Simulation summary

Within DFT-HSE06, CsAuTe [Pmma] is found to have a high-frequency dielectric constant ε_∞ of 5.28, an optical refractive index of 2.30, a Δn of 0.660, a reflectance R (hν < E_g) of 0.155 and an electronic polarizability of 16.4 Å³ per formula unit. Within DFT-r2SCAN, Sr3YIrO6 [R-3c] is found to have a maximum polar-mode LO frequency ω_LO of 601 cm^-1.